First-principles data

When a near-interfacial O vacancy in the am-Al2O3/ZnO(11-20) heterostructure (0.5 Å into the amorphous Al2O3 from interface 1, at a site bonded to 2 Al + 1 Zn) is calculated with HISS (remark: one site in one model; shallow levels aren't counted; a lower structure may be missing), the stable charge state across the ZnO band gap is 2 e.